DFT results

Task: estimate the r²SCAN+rVV10 result for a single Mo adatom on the Cu(111) surface whose outermost layer is one-quarter Zr (remark: the added element's arrangement is assumed).
Answer: closest Zr separation at the diffusion saddle point (lowest-barrier hop) 2.31 Å, height h at the TS of the most favorable hop, above the top atom of the clean surface 1.33 Å, atoms-in-molecules (AIM) charge at the saddle point of the minimum-barrier hop -0.34 e and unsigned Hirshfeld spin moment of the adatom in the transition state for the easiest hop 0.91 μB